Formula & Space group & System & Theory & Remark & Result \\
\hline
Fe7Pb & I4/mmm & - & r2SCAN & - & density of states within about 0.2 eV of the Fermi energy 0.563 states/eV per atom; spin polarisation near the Fermi level -41.06 %; largest single-site spin moment (m$_{max}$) 2.811 μB; m$_L$ (most magnetic element) 0.061 μB \\
RuCoCuAl & P4mm & sheared by +2.25% between the [001] and [110] axes & PBEsol+SOC & - & density of states within about 0.2 eV of the Fermi energy 1.177 states/eV per atom; largest single-site spin moment (m$_{max}$) 1.020 μB; maximum absolute m$_{orb}$ over all atomic sites 0.066 μB \\
NbSn$_2$SSe$_5$ & P3m1 & 3 GPa & r2SCAN+D3(BJ) & - & density of states within about 0.2 eV of the Fermi energy 0.253 states/eV per atom \\
Ir$_7$In & Fm-3m & - & TASK & doubtful & density of states within about 0.2 eV of the Fermi energy 0.656 states/eV per atom \\